Calculated properties

* ordered Hf0.5Zr0.5O2 [#7], W-H pair (W_Hf–H_i), overall spin moment 1 μB when the defect charge is +2, 2 μB when it is +1, metastable arrangement when it is +2: HISS (remark: the pair isn't bound at some charges; such values missed their lab check) relaxation energy (charge +2, from the geometry of charge +1) 0.97 eV, Huang Rhys factor (charge +2, from the geometry of charge +1) 15, effective phonon energy (charge +2, along the +2/+1 configuration coordinate) 57 meV, relaxation energy (charge +1, from the geometry of charge +2) 0.96 eV, Huang Rhys factor (charge +1, from the geometry of charge +2) 16, effective phonon energy (charge +1, along the +2/+1 configuration coordinate) 55 meV
* zinc-blende GaP [F-43m], vacancy of P, net spin 0 μB at charge +3 and 1 μB at charge +2: DD-r2SCAN (remark: one charge is never the lowest (negative U); such values missed their lab check) relaxation energy (charge +3, from the geometry of charge +2) 0.44 eV, Huang Rhys factor (charge +3, from the geometry of charge +2) 30, effective phonon energy (charge +3, along the +3/+2 configuration coordinate) 14 meV, relaxation energy (charge +2, from the geometry of charge +3) 0.36 eV, Huang Rhys factor (charge +2, from the geometry of charge +3) 26, effective phonon energy (charge +2, along the +3/+2 configuration coordinate) 13 meV
* hexagonal lanthana [#164], C substitutional on La (C_La), overall spin moment 1 μB when the defect charge is 0, 0 μB when it is -1, metastable arrangement when it is 0: r2SCAN (remark: it has rearranged away from the named sites; one charge is never the lowest (negative U); such values missed their lab check) relaxation energy (charge 0, from the geometry of charge -1) 1.64 eV, relaxation energy (charge -1, from the geometry of charge 0) 1.80 eV
* β-Si3N4 [P63/m], Hf on Si's site next to interstitial O, net spin 1 μB at charge -1 and 0 μB at charge -2, in a metastable form at charge -2: HISS (remark: one charge is never the lowest (negative U); such values missed their lab check) relaxation energy (charge -1, from the geometry of charge -2) 1.34 eV, Huang Rhys factor (charge -1, from the geometry of charge -2) 33, effective phonon energy (charge -1, along the -1/-2 configuration coordinate) 36 meV, relaxation energy (charge -2, from the geometry of charge -1) 1.67 eV, Huang Rhys factor (charge -2, from the geometry of charge -1) 42, effective phonon energy (charge -2, along the -1/-2 configuration coordinate) 36 meV
* tetragonal STO, Ag substitutional on Ti (Ag_Ti), overall spin moment 1 μB when the defect charge is -2, 0 μB when it is -3: HISS (remark: depends on the cell's size; may include a distortion of the host itself; such values missed their lab check) relaxation energy (charge -2, from the geometry of charge -3) 1.18 eV, Huang Rhys factor (charge -2, from the geometry of charge -3) 44, effective phonon energy (charge -2, along the -2/-3 configuration coordinate) 21 meV, relaxation energy (charge -3, from the geometry of charge -2) 1.13 eV, Huang Rhys factor (charge -3, from the geometry of charge -2) 43, effective phonon energy (charge -3, along the -2/-3 configuration coordinate) 21 meV
* bixbyite indium(III) oxide [#206], N-vacancy pair (N_O–Vac_In), In site with 6 O ligands, mean bond length 2.19 Å, net spin moment 1 μB when the charge is +1 and 2 μB when it is 0, metastable geometry at charge +1: r2SCAN (remark: one charge is never the lowest (negative U); such values missed their lab check) relaxation energy (charge +1, from the geometry of charge 0) 0.97 eV, Huang Rhys factor (charge +1, from the geometry of charge 0) 37, effective phonon energy (charge +1, along the +1/0 configuration coordinate) 22 meV, effective phonon energy (charge 0, along the +1/0 configuration coordinate) 25 meV
* alpha-aluminum oxide, N interstitial (N_i), overall spin moment 2 μB when the defect charge is +1, 1 μB when it is 0: r2SCAN (remark: the same atoms are lower as another defect; such values missed their lab check) relaxation energy (charge +1, from the geometry of charge 0) 1.27 eV, Huang Rhys factor (charge +1, from the geometry of charge 0) 26, effective phonon energy (charge +1, along the +1/0 configuration coordinate) 38 meV, relaxation energy (charge 0, from the geometry of charge +1) 1.69 eV, Huang Rhys factor (charge 0, from the geometry of charge +1) 27, effective phonon energy (charge 0, along the +1/0 configuration coordinate) 55 meV
* α-quartz silica, Al-C pair (Al_Si–C_Si), overall spin moment 1 μB when the defect charge is 0, 0 μB when it is -1: HSE06 (remark: such values missed their lab check) relaxation energy (charge 0, from the geometry of charge -1) 1.42 eV, relaxation energy (charge -1, from the geometry of charge 0) 2.54 eV
* zinc-blende cadmium telluride, Ge substitutional on Cd (Ge_Cd), overall spin moment 1 μB when the defect charge is +1, 0 μB when it is 0: DD-r2SCAN (remark: such values missed their lab check) relaxation energy (charge +1, from the geometry of charge 0) 0.28 eV, Huang Rhys factor (charge +1, from the geometry of charge 0) 22, effective phonon energy (charge +1, along the +1/0 configuration coordinate) 12 meV, relaxation energy (charge 0, from the geometry of charge +1) 0.31 eV, Huang Rhys factor (charge 0, from the geometry of charge +1) 24, effective phonon energy (charge 0, along the +1/0 configuration coordinate) 12 meV
* monoclinic zirconium dioxide, Ni substitutional on Zr (Ni_Zr), overall spin moment 2 μB when the defect charge is +2, 1 μB when it is +1, metastable arrangement when it is +1: HISS (remark: the same atoms are lower as another defect; such values missed their lab check) relaxation energy (charge +2, from the geometry of charge +1) 1.28 eV, Huang Rhys factor (charge +2, from the geometry of charge +1) 32, effective phonon energy (charge +2, along the +2/+1 configuration coordinate) 36 meV, relaxation energy (charge +1, from the geometry of charge +2) 1.35 eV, Huang Rhys factor (charge +1, from the geometry of charge +2) 31, effective phonon energy (charge +1, along the +2/+1 configuration coordinate) 39 meV
* BN [F-43m], Fe on B's site, net spin 0 μB at charge +1 and 1 μB at charge 0, in a metastable form at charge 0: HSE06 (remark: a lower electronic state was found; such values missed their lab check) relaxation energy (charge +1, from the geometry of charge 0) 0.59 eV, Huang Rhys factor (charge +1, from the geometry of charge 0) 7.4, effective phonon energy (charge +1, along the +1/0 configuration coordinate) 68 meV, relaxation energy (charge 0, from the geometry of charge +1) 0.60 eV, Huang Rhys factor (charge 0, from the geometry of charge +1) 7.3, effective phonon energy (charge 0, along the +1/0 configuration coordinate) 70 meV
* diamond cubic silicon, Al-C pair (Al_Si–C_i), overall spin moment 1 μB when the defect charge is 0, 0 μB when it is -1, metastable arrangement when it is -1: HSE06 (remark: such values missed their lab check) relaxation energy (charge 0, from the geometry of charge -1) 0.10 eV, Huang Rhys factor (charge 0, from the geometry of charge -1) 3.0, effective phonon energy (charge 0, along the 0/-1 configuration coordinate) 31 meV, relaxation energy (charge -1, from the geometry of charge 0) 0.10 eV, Huang Rhys factor (charge -1, from the geometry of charge 0) 2.9, effective phonon energy (charge -1, along the 0/-1 configuration coordinate) 33 meV
* zinc-blende gallium arsenide, Si-vacancy pair (Si_As–Vac_Ga), overall spin moment 1 μB when the defect charge is -1, 0 μB when it is -2: DD-r2SCAN (remark: one charge is never the lowest (negative U); such values missed their lab check) relaxation energy (charge -1, from the geometry of charge -2) 0.09 eV, Huang Rhys factor (charge -1, from the geometry of charge -2) 6.5, effective phonon energy (charge -1, along the -1/-2 configuration coordinate) 12 meV, relaxation energy (charge -2, from the geometry of charge -1) 0.12 eV, Huang Rhys factor (charge -2, from the geometry of charge -1) 8.1, effective phonon energy (charge -2, along the -1/-2 configuration coordinate) 13 meV
* zinc-blende Si0.5Ge0.5, P-vacancy pair (P_Ge–Vac_Ge), chemically ordered alloy, total spin moment of 0 μ_B in the +1 charge state and 1 μ_B in the 0 charge state, with the 0 state in a metastable geometry: HSE06 (remark: the same atoms are lower as another defect; such values missed their lab check) relaxation energy (charge +1, from the geometry of charge 0) 0.15 eV, Huang Rhys factor (charge +1, from the geometry of charge 0) 15, effective phonon energy (charge +1, along the +1/0 configuration coordinate) 10 meV, relaxation energy (charge 0, from the geometry of charge +1) 0.18 eV, Huang Rhys factor (charge 0, from the geometry of charge +1) 18, effective phonon energy (charge 0, along the +1/0 configuration coordinate) 10 meV
* 2H-tungsten diselenide [#194], Re substitutional on W (Re_W), overall spin moment 1 μB when the defect charge is 0, 0 μB when it is -1: r2SCAN (remark: one charge would lose its carrier to a band; such values missed their lab check) relaxation energy (charge 0, from the geometry of charge -1) 0.14 eV, Huang Rhys factor (charge 0, from the geometry of charge -1) 11, effective phonon energy (charge 0, along the 0/-1 configuration coordinate) 13 meV, effective phonon energy (charge -1, along the 0/-1 configuration coordinate) 13 meV, emission width at 0 K (hole capture at charge -1) 0.11 eV
* m-hafnia, Zr-Zr pair (Zr_Hf–Zr_Hf), overall spin moment 0 μB when the defect charge is 0, 1 μB when it is -1: DD-r2SCAN (remark: from an extrapolated curve; such values missed their lab check) relaxation energy (charge -1, from the geometry of charge 0) 0.75 eV, Huang Rhys factor (charge -1, from the geometry of charge 0) 17
* β-gallium(III) oxide [#12], Se substitutional on O (Se_O), O site with Ga coordination number 3 and average bond distance 1.91 Å, supercell moment 1 μB for charge +3, 0 μB for charge +2: DD-r2SCAN (remark: one charge is never the lowest (negative U); such values missed their lab check) relaxation energy (charge +3, from the geometry of charge +2) 1.11 eV, Huang Rhys factor (charge +3, from the geometry of charge +2) 37, effective phonon energy (charge +3, along the +3/+2 configuration coordinate) 24 meV, relaxation energy (charge +2, from the geometry of charge +3) 1.29 eV, Huang Rhys factor (charge +2, from the geometry of charge +3) 40, effective phonon energy (charge +2, along the +3/+2 configuration coordinate) 28 meV
* cubic boron arsenide [#216], Nb substitutional on B (Nb_B): HSE06 (remark: unreliable, as a larger cell changes the relaxation energy greatly) relaxation energy (electron capture at charge +1) 0.83 eV, mean phonon energy (electron capture at charge +1) 17 meV
* 4H-silicon carbide, Ru interstitial (Ru_i), overall spin moment 0 μB when the defect charge is 0, 1 μB when it is -1: r2SCAN (remark: one charge is never the lowest (negative U); such values missed their lab check) relaxation energy (charge 0, from the geometry of charge -1) 0.44 eV, Huang Rhys factor (charge 0, from the geometry of charge -1) 14, effective phonon energy (charge 0, along the 0/-1 configuration coordinate) 27 meV, relaxation energy (charge -1, from the geometry of charge 0) 0.76 eV, Huang Rhys factor (charge -1, from the geometry of charge 0) 19, effective phonon energy (charge -1, along the 0/-1 configuration coordinate) 36 meV
* wurtzite gallium nitride [#186], Sc-N pair (Sc_Ga–N_i), overall spin moment 1 μB when the defect charge is +2, 2 μB when it is +1: HSE06 (remark: such values missed their lab check) relaxation energy (charge +2, from the geometry of charge +1) 1.05 eV, Huang Rhys factor (charge +2, from the geometry of charge +1) 24, effective phonon energy (charge +2, along the +2/+1 configuration coordinate) 41 meV, relaxation energy (charge +1, from the geometry of charge +2) 1.60 eV, Huang Rhys factor (charge +1, from the geometry of charge +2) 26, effective phonon energy (charge +1, along the +2/+1 configuration coordinate) 60 meV
* diamond-cubic germanium [#227], S-vacancy complex (S_Ge–Vac_Ge), overall spin moment 0 μB when the defect charge is 0, 1 μB when it is -1: HISS (remark: the spin is unsure; such values missed their lab check) relaxation energy (charge 0, from the geometry of charge -1) 0.10 eV, Huang Rhys factor (charge 0, from the geometry of charge -1) 9.8, effective phonon energy (charge 0, along the 0/-1 configuration coordinate) 10 meV, relaxation energy (charge -1, from the geometry of charge 0) 0.13 eV, Huang Rhys factor (charge -1, from the geometry of charge 0) 12, effective phonon energy (charge -1, along the 0/-1 configuration coordinate) 11 meV
* cubic yttria, Ge substitutional on Y (Ge_Y), Y site with O coordination number 6 and average bond distance 2.28 Å, supercell moment 1 μB for charge 0, 0 μB for charge -1: HSE06 (remark: one charge is never the lowest (negative U); such values missed their lab check) relaxation energy (charge 0, from the geometry of charge -1) 1.40 eV, relaxation energy (charge -1, from the geometry of charge 0) 1.61 eV
* zinc-blende ZnSe, Cr substitutional on Zn (Cr_Zn), overall spin moment 3 μB when the defect charge is +1, 4 μB when it is 0: HSE06 (remark: such values missed their lab check) relaxation energy (charge +1, from the geometry of charge 0) 0.33 eV, Huang Rhys factor (charge +1, from the geometry of charge 0) 21, effective phonon energy (charge +1, along the +1/0 configuration coordinate) 14 meV, relaxation energy (charge 0, from the geometry of charge +1) 0.36 eV, Huang Rhys factor (charge 0, from the geometry of charge +1) 22, effective phonon energy (charge 0, along the +1/0 configuration coordinate) 15 meV
* wurtzite beryllium oxide [#186], H interstitial (H_i), overall spin moment 1 μB when the defect charge is 0, 0 μB when it is -1: HISS (remark: one charge is never the lowest (negative U); such values missed their lab check) relaxation energy (charge 0, from the geometry of charge -1) 2.68 eV, Huang Rhys factor (charge 0, from the geometry of charge -1) 27, effective phonon energy (charge 0, along the 0/-1 configuration coordinate) 95 meV, relaxation energy (charge -1, from the geometry of charge 0) 2.71 eV, Huang Rhys factor (charge -1, from the geometry of charge 0) 26, effective phonon energy (charge -1, along the 0/-1 configuration coordinate) 100 meV